DFT-HSE06 predicts that Pb2STe(001) (#12) (7.2 Å film) has an electron affinity of 3.8 eV.
HISS gives SnGe4SSe4(11-20) (#160) (7.9 Å film) an electron affinity of 3.9 eV.
HSE12 gives Au3In4Bi3(11-20) (#156) (4.4 Å film) (remark: doubtful) an electron affinity of 3.8 eV.
DFT-PBEsol gives the (001) surface of HgPb2Br4 (C2/m) (7.2 Å film) an electron affinity of 4.7 eV.
DFT-PBEsol predicts that the (001) surface of Cu2ZrS3 (C2/m) (6.4 Å film) has an electron affinity of 4.2 eV.
HISS+SOC gives the (010) surface of Pb4SnS3Se2 (Imm2) (11.9 Å film) an electron affinity of 3.5 eV.
DFT-HSE06 predicts that MgHg2ZnS4(11-20) (#160) (10.1 Å film) has an electron affinity of 4.1 eV.
DFT-r2SCAN gives tin sesquiselenide(10-11) (#167) (5.8 Å film) an electron affinity of 4.7 eV.
rev-vdW-DF2 predicts that a two-dimensional (2D) nanosheet of thallium fluoride (#57) (2 layers) has an electron affinity of 2.6 eV.
DFT-HSE06 gives RbMgIrCl6(11-20) (#149) (6.3 Å film) an electron affinity of 4.9 eV.
vdW-DF2 gives InAlPSb(11-20) (#156) (6.4 Å film) an electron affinity of 4.3 eV.
DFT (LDA) predicts that the (11-20) surface of In2Al3P4Sb (R3m) (8.2 Å film) has an electron affinity of 4.1 eV.